vdW-DF2 gives adsorbed MoO2Cl2 on bare Cu(110) (coverage 0.93 per nm², intact) (remark: partly dissociated, with a bond stretched by over 18%; at best metastable, as a reacted form is lower in r2SCAN+rVV10) a shortest interfacial Mo-Cu bond, adsorbate Mo to substrate Cu of 2.81 Å.